Computed values

Crystal & Symmetry & Case & Method & Result \\
\hline
AuAg & I41/amd & started as Fddd & LDA (VWN) & DOS within ~0.2 eV of E$_{F}$ 0.267 states/eV per atom; average Fermi velocity 11.97 10⁵ m/s; relative total energy (I41/amd phase taken as zero) 0.000 meV atom⁻¹ \\
CrWN$_{2}$ & Pmm2 & +0.8% equibiaxial strain in (001) & AM05 & DOS within ~0.2 eV of E$_{F}$ 0.646 states/eV per atom; average Fermi velocity 3.284 10⁵ m/s \\
Ca$_{3}$InNSb$_{2}$ & Immm & - & revTPSS & DOS within ~0.2 eV of E$_{F}$ 0.116 states/eV per atom \\
MoRu$_{4}$Co$_{3}$ & Cmm2 & P = 4.5 GPa & r2SCAN meta-GGA & DOS within ~0.2 eV of E$_{F}$ 0.958 states/eV per atom; spin polarization near the Fermi level -5.94 %; largest atomic spin magnetic moment 1.397 Bohr magnetons \\
YCuO$_{3}$ & R$\bar{3}$c & - & DFT (PBEsol) & DOS within ~0.2 eV of E$_{F}$ 0.243 states/eV per atom \\
YHfNi$_{2}$ & P4/mmm & keeping the YHfIr$_{2}$ lattice & WC & DOS within ~0.2 eV of E$_{F}$ 0.730 states/eV per atom; average Fermi velocity 3.853 10⁵ m/s \\
Y$_{2}$Fe$_{2}$In & Cmmm & (010) in-plane biaxial strain of +1.6%, no out-of-plane cell relaxation & vdW-DF-cx & DOS within ~0.2 eV of E$_{F}$ 0.932 states/eV per atom \\
Ni$_{3}$Ag & Pmm2 & - & r2SCAN meta-GGA & DOS within ~0.2 eV of E$_{F}$ 0.957 states/eV per atom; average Fermi velocity 2.790 10⁵ m/s; spin polarization near the Fermi level -69.03 %; largest atomic spin magnetic moment 0.774 Bohr magnetons; orbital part of the moment on the most strongly magnetic element 0.057 Bohr magnetons \\
NiZn$_{2}$Al & P6$_{3}$/mmc & - & LAK & DOS within ~0.2 eV of E$_{F}$ 0.241 states/eV per atom \\
SrPd$_{5}$ & F$\bar{4}$3m & - & PBEsol+U+SOC & DOS within ~0.2 eV of E$_{F}$ 0.746 states/eV per atom \\
V$_{4}$CrMo & Cmmm & - & r2SCAN+rVV10 & DOS within ~0.2 eV of E$_{F}$ 1.112 states/eV per atom \\
ZrIrCo$_{4}$ & F$\bar{4}$3m & +1.5% axial strain in the [001] direction & DFT-LDA & DOS within ~0.2 eV of E$_{F}$ 1.407 states/eV per atom; spin polarization near the Fermi level -53.97 %; largest atomic spin magnetic moment 1.343 Bohr magnetons; MCA energy (positive for easy-axis anisotropy) 0.103 meV atom⁻¹; MAE per unit volume (positive for easy-axis anisotropy) 1.359 MJ/m³; orbital part of the moment on the most strongly magnetic element 0.063 Bohr magnetons \\
HfNbAg & I4mm & keeping the HfZrAg lattice & DFT (PBEsol) & DOS within ~0.2 eV of E$_{F}$ 1.437 states/eV per atom; average Fermi velocity 2.435 10⁵ m/s; single-crystal elastic constant C11 102.4 GPa; single-crystal elastic constant C12 47.45 GPa; single-crystal elastic constant C13 124.7 GPa; single-crystal elastic constant C33 88.68 GPa \\
Cr2N & P42/mnm & - & HSE06 hybrid DFT & DOS within ~0.2 eV of E$_{F}$ 0.696 states/eV per atom \\
Hf$_{2}$TiTe$_{6}$ & C2/m & - & r2SCAN+D3(BJ) & DOS within ~0.2 eV of E$_{F}$ 0.262 states/eV per atom \\
SnTaMoS$_{6}$ & P3m1 & P = 4.5 GPa & r2SCAN meta-GGA & DOS within ~0.2 eV of E$_{F}$ 0.311 states/eV per atom \\